DFT results

* MgSn3O4 [I4mm], sheet, 2 layers: r2SCAN (remark: doubtful) workfunction 2.35 eV
* rock salt NpSe, (110) face, thickness t = 10.1 Å: r2SCAN (remark: doubtful: the cell isn't fully relaxed) workfunction 2.79 eV